Simulation summary

- Ti₂WCo in P4/mmm, neutral Vac_Co, simulation box of 32 atoms: r²SCAN DOS within ~0.4 eV of EF 0.864 states/eV per atom, spin polarisation in the vicinity of the Fermi level 5.76 %, max. atomic spin moment ms 1.236 μB
- CoGa₂ in Cmcm: r2SCAN+rVV10 V/N 13.3 A^3/atom